{"compound": "the reaction cyclo[CH(CH2CH3)CH2CH2CH2CH2]* → cyclo[C(CH2CH3)CH2CH2CH2CH2]* + H* on Ir(211)", "method": "optB88-vdW//rev-vdW-DF2", "remark": "the same calculation in rev-vdW-DF2 missed its lab check", "energy barrier for the surface reaction from the adsorbed initial state [eV]": 0.51, "energy of the activated complex relative to the reactant in the gas phase [eV]": -0.57}
{"compound": "the gas-phase reaction Co(Me-amd)3 + H2O → Co(OH)(Me-amd)2 + HMe-amd", "system": "Me-amd: N,N'-dimethylacetamidinato", "method": "r²SCAN-D4//PBE0-D3(BJ)", "remark": "not checked against measurements", "ΔH_rxn at 298 K [kJ mol⁻¹]": 71.1}
{"compound": "HfO2/SiO2 on Si(001) (model 2)", "system": "mean line of the regular O atoms inside the amorphous SiO2 on the channel's lower face in a stack", "method": "PBEsol ΔSCF on HSE06 geometries", "remark": "one small model of the interface; includes this model's interface dipole", "O 1s core-level shift (CLS) from the average BE inside the amorphous SiO₂ covering the channel's upper face [eV]": -0.34}
{"compound": "gaseous ZrCl4(thf)", "system": "name: tetrachloro(tetrahydrofuran)zirconium", "method": "ωB97M-V without VV10//ωB97X-D3(BJ)", "magnitude of the dipole moment [D]": 6.93}
{"compound": "isolated neutral B–Ne atom pair", "system": "lowest-energy electronic state found", "method": "scalar-relativistic r²SCAN", "energy gap between the two lowest electronic configurations found at 0.05 Å [eV]": 0.38, "energy gap between the two lowest electronic configurations found at 0.07 Å [eV]": 0.54, "energy gap between the two lowest electronic configurations found at 0.1 Å [eV]": 0.48, "energy gap between the two lowest electronic configurations found at 0.125 Å [eV]": 0.05, "energy gap between the two lowest electronic configurations found at 0.15 Å [eV]": 0.29, "energy gap between the two lowest electronic configurations found at 0.2 Å [eV]": 0.73}
{"compound": "TiO₂ in the anatase structure", "system": "pseudomorphic (101) layer, equibiaxial strain -0.5%, crystal symmetry C2/m", "method": "r²SCAN+rVV10", "remark": "not checked against measurements", "O weight at the valence band maximum (VBM)": 0.97, "titanium character of the conduction-band-edge states": 0.98}
{"compound": "H-covered Si(001)-2×1, strained by +1.5% in its plane", "system": "reaction Si2H6(g) + H* → SiH3* + SiH4(g) (exchange with a surface group; the molecule's Si atom gives one of its own H atoms to the leaving group, and takes the surface's) at a surface Si atom, 2.44 nm² cell", "method": "transition-state theory on ωB97M-V//r²SCAN+rVV10", "remark": "not checked against measurements", "log₁₀ of the rate of crossing the barrier from the gas, per free site, in s⁻¹, at p = 1 Torr and T = 400 °C": -8.7, "log₁₀ of the rate of crossing the barrier from the gas, per free site, in s⁻¹, at p = 1 Torr and T = 600 °C": -6.1, "log₁₀ of the rate of crossing the barrier from the gas, per free site, in s⁻¹, at p = 1 Torr and T = 800 °C": -4.4, "log₁₀ of the rate of crossing the barrier from the gas, per free site, in s⁻¹, at p = 1 Torr and T = 1000 °C": -3.3, "log10(k/s⁻¹) from the adsorbed state at 400 °C": -1.7, "log10(k/s⁻¹) from the adsorbed state at 600 °C": 1.6}
{"compound": "amorphous oxide of In and Ga in the atomic ratio 1:1", "system": "O atom (of a hydroxyl; neighbours Ga at 1.90 Å (which has 4 O), In at 2.28 Å (6 O), In at 2.56 Å (7 O); H at 0.979 Å; 0.98 Å from the defect) at interstitial H (charge +1; as a hydroxyl; nearest metals Ga at 2.4 Å, In at 2.7 Å, Ga at 3.0 Å, Ga at 3.0 Å and In at 3.1 Å)", "method": "r²SCAN with a full core hole", "remark": "such values missed their lab check; a learned potential made the glass", "E_onset(with defect) − E_onset(without defect) for the same atom's O K-edge absorption [eV]": 1.75, "O K-edge absorption centroid shift relative to the same atom without the defect [eV]": 1.25}
{"compound": "tetragonal Li₂AgSn₂", "space_group": "I4₁/amd, #141", "system": "geometry optimized at the r²SCAN level", "method": "PBEsol + Boltzmann transport with a constant mean free path", "remark": "not checked against measurements", "orbital contribution to the transverse MR ratio (3-axis avg., B·λ = 100 T·nm) [%]": 2.0, "orbital contribution to the transverse MR ratio (3-axis avg., B·λ = 1000 T·nm) [%]": 49, "orbital LMR at B × MFP = 100 T nm (mean of three axes) [%]": 0.81, "orbital LMR at B × MFP = 1000 T nm (mean of three axes) [%]": 13}
{"compound": "*CH₃NC(CH₃)N → *CH₃C(N)NCH₂ + *H over Cu(111)", "method": "RPBE//rev-vdW-DF2", "energy barrier for the surface reaction from the adsorbed initial state [eV]": 1.50}
{"compound": "gas-phase reaction MgI → Mg + I", "method": "r²SCAN-D4//PBE0-D3(BJ)", "remark": "not checked against measurements", "bond dissociation enthalpy at 298 K [kJ mol⁻¹]": 214.5}
{"compound": "cluster of 4 Cu atoms on the clean (100) surface of distorted cubic TaN", "system": "most stable three-dimensional or standing geometry", "method": "DFT (PBEsol)", "remark": "a soft, vacancy-free slab, unlike the real crystal", "smallest Cu-Cu separation within the cluster [Å]": 2.29, "closest contact with a surface N atom [Å]": 1.91, "net Bader charge of the cluster [e]": -0.11, "Σm_Hirshfeld over the cluster atoms (spin only) [μB]": 0.0, "adhesion energy of the cluster to the support, without cluster relaxation energy (positive = attractive) [eV]": 5.44}
{"compound": "gas-phase SH⁺ formation via e⁻ + Sn(SH)₄ → Sn(SH)₃ + SH⁺ + 2e⁻", "method": "B2GP-PLYP-D3(BJ)//ωB97X-D3(BJ)", "remark": "not checked against measurements", "0 K thermochemical limit for the reaction [eV]": 13.13}
{"compound": "the reaction AlCl* + H* → Al* + HCl* on Al-terminated Al3Ta(110)", "method": "harmonic transition-state theory on optB88-vdW//rev-vdW-DF2", "remark": "the same calculation in rev-vdW-DF2 missed its lab check on barriers; probably too high; only an estimate, as no saddle converged", "log10(k_f/s⁻¹) at 200 °C, per site at unit coverages": 1.8, "log10(k_f/s⁻¹) at 300 °C, per site at unit coverages": 4.1, "log10(k_f/s⁻¹) at 400 °C, per site at unit coverages": 5.8, "lg(k_rev/s⁻¹) at 300 °C, site-normalised, unit coverages": 12.3}
{"compound": "amorphous oxide of In and Ga in the atomic ratio 3:1", "system": "Ga atom (bonded to 4 O; 3.69 Å from the defect) at an O vacancy (charge +2; the missing O was bonded to 2 In and 1 Ga; nearest metals In at 2.1 Å, Ga at 2.4 Å, In at 2.8 Å, In at 3.1 Å and In at 3.5 Å)", "method": "DFT (r2SCAN)", "remark": "such values missed their lab check; a learned potential made the glass; includes a lasting rearrangement of the glass; the sign means little, as η is near 1", "quadrupole interaction constant C_Q of the ⁷¹Ga nucleus [MHz]": -11.9, "EFG asymmetry parameter η": 0.91}
{"compound": "reaction of HF with Si(OH)(GeH₃)₂(SiH₃) in water to give SiF(OH)(GeH₃)₂ and SiH₄", "system": "undissociated solutes at 1 mol L⁻¹ in pure water, no explicit solvent molecules", "method": "LC-ωPBE-D3(BJ)/SMD//B3LYP-D4", "remark": "checked against only a few measurements; the continuum hydrates HF too weakly", "free energy of reaction ΔG_r (T = 25 °C) [kJ mol⁻¹]": -119.7}
{"compound": "cubic Pt", "space_group": "Fm-3m, #225", "system": "free-standing (111) nanofilm (thickness 0.23 nm), 1 monolayer, 300 K, transport along [10-1]", "method": "r²SCAN on rescaled PBEsol geometries", "remark": "not checked against measurements", "ballistic-limit G/W (chemical potential shift Δμ = -0.2 eV) [G₀/nm]": 9.14, "ballistic-limit G/W (chemical potential shift Δμ = -0.1 eV) [G₀/nm]": 8.43, "ballistic-limit G/W (chemical potential shift Δμ = +0.1 eV) [G₀/nm]": 7.24, "ballistic-limit G/W (chemical potential shift Δμ = +0.2 eV) [G₀/nm]": 6.36}
{"compound": "amorphous mixed oxide of indium, gallium and zinc in the atomic proportions 1:3:6", "system": "Ga atom (bonded to 4 O; 2.88 Å from the defect) at an O vacancy holding one H (charge +1; as H on metal; the missing O was bonded to 1 Ga and 3 Zn; nearest metals Zn at 1.7 Å, Zn at 1.9 Å, Zn at 2.2 Å, Ga at 2.9 Å and Zn at 2.9 Å)", "method": "DFT (r2SCAN)", "remark": "not checked against measurements; a learned potential made the glass; without the cell's charged background, about 0.2 eV higher per unit of positive charge; with the core hole its sign may differ", "initial-state Ga 1s core-level shift (CLS) from the mean Ga binding energy in the defect-free film [eV]": 0.80, "initial-state Ga 1s core-level binding energy shift relative to the same atom in the defect-free structure [eV]": 0.68}
{"compound": "an isolated pair of neutral Ti and Mn atoms", "system": "lowest electronic state found, relative to the separate atoms", "method": "scalar-relativistic r²SCAN", "remark": "not checked against measurements", "E_int at R = 0.2 Å [eV]": 10293.6, "E_int at R = 0.25 Å [eV]": 6357.5, "E_int at R = 0.3 Å [eV]": 4074.6, "E_int at R = 0.35 Å [eV]": 2726.1, "E_int at R = 0.4 Å [eV]": 1905.4, "E_int at R = 0.45 Å [eV]": 1385.6}
{"compound": "gas-phase ion-pair formation e⁻ + CH2=CMeCOOMe → CH3OCO⁻ + CH3CCH2⁺ + e⁻", "system": "parent molecule: methyl methacrylate", "method": "r²SCAN-D4//ωB97X-D3(BJ)", "remark": "not checked against measurements", "0 K thermochemical limit for the reaction [eV]": 10.45}
{"compound": "splitting of surface-bound CH₃OH into surface-bound CH₂OH and H on the ruthenium (0001) surface already carrying 1.9 ethylcyclopentadienyl ligands per square nanometer", "system": "in-plane cell area 1.59 nm²", "method": "harmonic transition-state theory on RPBE//rev-vdW-DF2", "log10 k_fwd (s⁻¹) at 200 °C": -0.7, "log10 k_fwd (s⁻¹) at 300 °C": 1.4, "log10 k_fwd (s⁻¹) at 400 °C": 2.8, "lg(k_rev/s⁻¹) at 300 °C, site-normalised, unit coverages": 5.1}
{"compound": "isolated neutral Cs–La atom pair", "system": "lowest state identified, spin-unrestricted SCF", "method": "scalar-relativistic MP2", "remark": "less sure, as one determinant describes the pair poorly; unlike r2SCAN's", "twice the total spin projection (2S_z) at 2.8 Å": 2}
{"compound": "non-crystalline Ga₂O₃", "system": "O atom (bonded to 3 Ga; 3.80 Å from the defect) at an O vacancy (charge 0; the missing O was bonded to 3 Ga; nearest metals Ga at 1.2 Å, Ga at 1.9 Å, Ga at 2.5 Å, Ga at 3.3 Å and Ga at 3.4 Å)", "method": "LAK on r²SCAN geometries", "remark": "such values missed their lab check; a learned potential made the glass; includes a lasting rearrangement of the glass", "¹⁷O NMR quadrupolar coupling parameter C_Q [MHz]": 3.37}
{"compound": "gas-phase reaction MoO2Br2 + Si(O)(OSiH3)2 → MoO2(OSiBr(OSiH3)2)Br", "system": "second reactant: a molecular model of a silanone, which is an Si=O; surface modeled: silica", "method": "ωB97X-D3(BJ)", "Hirshfeld charge of the molybdenum atom in the product [e]": 0.92, "Hirshfeld charge of the reaction-site Si atom in the product [e]": 0.54}
{"compound": "wurtzite GaN", "space_group": "P6₃mc, #186", "system": "Ga-site Mo, net spin moment: 1 μB for charge +2, 2 μB for charge +1", "method": "HISS", "remark": "such values missed their lab check", "0 K emission peak width (FWHM) for capture of a CBM electron by the +2 charge state [eV]": 0.51, "emission linewidth at 0 K for hole capture by the +1 charge state [eV]": 0.50}
{"compound": "gaseous Ge(O)Me", "system": "name: methyloxogermanium", "method": "ωB97M-V//ωB97X-D3(BJ)", "remark": "not checked against measurements; spin-contaminated", "vertical IP [eV]": 9.03}
{"compound": "amorphous Al₂O₃ with 7.2×10¹⁴ OH/cm²", "system": "reaction Ru(dmbd)(CO)3 → Ru(dmbd)(CO)2* + CO (Ru(dmbd)(CO)3 = tricarbonyl(2,3-dimethylbutadiene)ruthenium), A = 1.11 nm² per cell", "method": "r²SCAN+rVV10", "remark": "not checked against measurements; one patch of a glass that a learned potential made; the slab has a lower form", "reaction energy from the separated reactants to the adsorbed products [eV]": 0.06, "net reaction energy with reactants and products at infinite separation [eV]": 0.26, "energy of desorption of the volatile product [eV]": 0.19}
{"compound": "aqueous conversion of [Zn(SO4)(OH)(H2O)4]⁻ (octahedral, singlet, ligand bound by 1 sulfuryl O) to [Zn(SO4)(OH)(H2O)2]⁻ (tetrahedral, singlet, ligand bound by 1 sulfuryl O)", "system": "balanced by liquid water; ligand, in any protonation state: sulfate", "method": "LC-ωPBE-D3(BJ)/SMD//B3LYP-D4 with no outer waters", "remark": "not checked against measurements", "standard ΔG at 25 °C [kJ mol⁻¹]": -27.9}
{"compound": "substitutional silver on an tantalum site in a-TaB₂", "system": "site-averaged", "method": "DFT (r2SCAN)", "remark": "not checked against measurements; a learned potential made the glass; some hops differ from the host atom's; sites were chosen for an easy hop of the host's atom", "impurity–vacancy binding energy with a neighboring V_Ta (positive values mean attraction) [eV]": 0.48}
{"compound": "short-circuited Mo(110)/wurtzite Al₀.₇₅Sc₀.₂₅N(0001)/Mo(110) capacitor", "system": "8 cation planes thick, ordered alloy with zigzag chains of the rarer cation, bcc Mo strained to fit the film, abrupt single-domain model, planes counted from the interface that the polarization points away from", "method": "r²SCAN+rVV10", "remark": "not checked against measurements; the electrode is strained by up to 6.3%", "electronic density of states D(E_F) in cation layer 7 [per eV per cation]": 0.0086, "electronic density of states D(E_F) in cation layer 8 [per eV per cation]": 0.048}
{"compound": "the reaction Co(EtCp)* → Co(cyclo[C(CHCH3)CHCHCHCH])* + H* on Co(0001)", "method": "optB88-vdW//rev-vdW-DF2", "remark": "the same calculation in rev-vdW-DF2 missed its lab check; the barrier may be too low, as DFT didn't follow the whole path", "energy barrier for the surface reaction from the adsorbed initial state [eV]": 1.08}
{"compound": "gas-phase reaction Mo2O2F8 → 2 MoOF4", "method": "r²SCAN+rVV10//PBE0-D3(BJ)", "remark": "not checked against measurements", "reaction enthalpy for dissociation at 298 K [kJ mol⁻¹]": 59.6}